Ba<sub>4</sub>Sr<sub>4</sub>Y<sub>4</sub>Al<sub>3</sub>SiO<sub>17</sub>N<sub>2</sub>F in Cm, monoclinic by r²SCAN -> computed VBM–CBM gap 3.22 eV